Calculated properties

When Rh2CoGe (space group I4/mmm) is calculated with AM05, the density of states within about 0.2 eV of the Fermi level is 1.014 states/eV per atom, the mean Fermi velocity is 2.623 10⁵ m/s, the spin polarisation near the Fermi level is -43.90 % and the largest spin moment on one atom is 1.631 μB.

We ran HSE06 on SbTeSe3 (space group P21/m) (at 4.5 GPa) and found that its density of states within about 0.2 eV of the Fermi level is 0.121 states/eV per atom.

We ran LDA on beta-Nb₂C (space group P-31m) ([11-20]–[1-100] shear strain: +1.12%) and found that its density of states within about 0.2 eV of the Fermi level is 0.453 states/eV per atom.

When IrRu₃ (space group Pm-3m) is calculated with r²SCAN+SOC, the density of states within about 0.2 eV of the Fermi level is 0.894 states/eV per atom.

We ran mBEEF on Ti3SeTe5 (space group P3m1) (+4.5% shear strain between [1-100] and [11-20]) and found that its density of states within about 0.2 eV of the Fermi level is 0.404 states/eV per atom.

When BaRh3Zn2 (space group P6/mmm) is calculated with PBEsol (remark: doubtful: the average over energy may be far from the value at the Fermi level itself, and can even change the other way), the density of states within about 0.2 eV of the Fermi level is 1.151 states/eV per atom.

We ran WC+SOC on Pd2In3 (space group P-3m1) (-2.4% biaxial strain in the (0001) plane) and found that its density of states within about 0.2 eV of the Fermi level is 0.280 states/eV per atom.

When NbSn (space group P2₁3) is calculated with PBEsol, the density of states within about 0.2 eV of the Fermi level is 0.500 states/eV per atom and the energy relative to the I4/mmm structure is -93.80 meV/atom.

When In₃AlNSb₃ (space group P3m1) is calculated with WC, the density of states within about 0.2 eV of the Fermi level is 0.196 states/eV per atom.

We ran PBEsol on Rh6Pt (space group C2/m) (+1.6% uniaxial strain along [010]) and found that its density of states within about 0.2 eV of the Fermi level is 1.390 states/eV per atom, its energy relative to the unstrained cell is 3.430 meV/atom and its uniaxial stress, positive in tension is 5.044 GPa.

We ran MN15-L on L10 TiIr (under uniaxial strain of -1.6% in the [110] direction) and found that its density of states within about 0.2 eV of the Fermi level is 0.918 states/eV per atom and its mean Fermi velocity is 4.480 10⁵ m/s.

We ran LDA on TaNiGa (space group P-62m) and found that its density of states within about 0.2 eV of the Fermi level is 0.487 states/eV per atom.

We ran WC on Ru₃CuGa₄ (space group R-3m) (under an applied pressure of 12 GPa) and found that its density of states within about 0.2 eV of the Fermi level is 0.252 states/eV per atom.

We ran LDA on CoPt₂Cu₃ (space group Pmmm) and found that its density of states within about 0.2 eV of the Fermi level is 0.730 states/eV per atom, its spin polarisation near the Fermi level is -43.62 %, its shear modulus (Hill average) is 84.63 GPa, its Young's modulus (Hill average) is 226.6 GPa, its largest spin moment on one atom is 1.762 μB and its orbital moment of the most magnetic element is 0.013 μB.

When Ni₃Cu₂Zn₃ (space group Immm) (-3% isotropic strain within the (001) plane) is calculated with SOGGA, the density of states within about 0.2 eV of the Fermi level is 0.347 states/eV per atom.

We ran r²SCAN on MgTaRuAu (space group F-43m) and found that its density of states within about 0.2 eV of the Fermi level is 0.719 states/eV per atom and its mean Fermi velocity is 3.857 10⁵ m/s.

When YAuSi (space group P6₃/mmc) is calculated with r²SCAN, the density of states within about 0.2 eV of the Fermi level is 0.386 states/eV per atom, the shear modulus (Hill average) is 53.52 GPa, the Young's modulus (Hill average) is 137.7 GPa, the elastic constant C11 is 221.9 GPa, the elastic constant C12 is 88.99 GPa and the elastic constant C13 is 71.36 GPa.

We ran r²SCAN+rVV10 on ordered Sn₀.₃₇₅Si₀.₆₂₅ (space group Pmm2) (constrained to the Ge₃Si₅ lattice) and found that its density of states within about 0.2 eV of the Fermi level is 0.064 states/eV per atom.

When YO₂ (space group P4₂/mnm) is calculated with PBEsol, the density of states within about 0.2 eV of the Fermi level is 1.731 states/eV per atom.

When IrMn₇ (space group Fm-3m) is calculated with optB88-vdW, the density of states within about 0.2 eV of the Fermi level is 1.552 states/eV per atom, the spin polarisation near the Fermi level is 12.68 % and the largest spin moment on one atom is 0.283 μB.

When Sr₂Pd₄ZnSi₃ (space group P-4m2) is calculated with HSE12s, the density of states within about 0.2 eV of the Fermi level is 0.421 states/eV per atom.

We ran r²SCAN on ScRhSnAl4 (space group P4/mmm) (+1% biaxial strain in the (100) plane, other dimensions held) and found that its density of states within about 0.2 eV of the Fermi level is 0.304 states/eV per atom, its energy relative to the unstrained cell is 2.896 meV/atom and its mean in-plane stress, positive in tension is 2.492 GPa.

We ran PBEsol on UNiC₂ (space group P4/nmm) and found that its density of states within about 0.2 eV of the Fermi level is 1.283 states/eV per atom, its spin polarisation near the Fermi level is 2.31 % and its largest spin moment on one atom is 0.265 μB.

When MoCr₂Ge (space group Ama2) (under an applied pressure of 6 GPa) is calculated with rMS-RPBEl, the density of states within about 0.2 eV of the Fermi level is 0.657 states/eV per atom.

We ran MS0 on YPd₂Sb (space group P6₃/mmc) and found that its density of states within about 0.2 eV of the Fermi level is 0.583 states/eV per atom.

We ran MS2 on Ta2Ir (space group I4/mmm) (-1% uniaxial strain along [001]) and found that its density of states within about 0.2 eV of the Fermi level is 0.950 states/eV per atom, its mean Fermi velocity is 3.699 10⁵ m/s, its energy relative to the unstrained cell is 1.426 meV/atom and its uniaxial stress, positive in tension is -2.388 GPa.

We ran PBEsol on Pt₃Se (space group Cmcm) and found that its density of states within about 0.2 eV of the Fermi level is 0.719 states/eV per atom.

When ZrPo (space group P6₃/mmc) (under uniaxial strain of +1% in the [1-100] direction) is calculated with r²SCAN+SOC, the density of states within about 0.2 eV of the Fermi level is 0.333 states/eV per atom.

We ran PBEsol on Ir₂Cu₂Al₃ (space group I4mm) and found that its density of states within about 0.2 eV of the Fermi level is 0.222 states/eV per atom.

We ran r²SCAN on Hf₂SnO (space group Fdd2) (under an applied pressure of 2 GPa) and found that its density of states within about 0.2 eV of the Fermi level is 0.232 states/eV per atom.

We ran mBEEF on Co₂ZrSi₂ (space group I4/mmm) (under uniaxial strain of -2% in the [100] direction) and found that its density of states within about 0.2 eV of the Fermi level is 0.389 states/eV per atom, its energy relative to the unstrained cell is 4.921 meV/atom and its uniaxial stress, positive in tension is -5.888 GPa.

When phi-AgIn₂ (+1.5% axial strain along [110] at fixed cross-section) is calculated with vdW-DF3-opt1, the density of states within about 0.2 eV of the Fermi level is 0.414 states/eV per atom.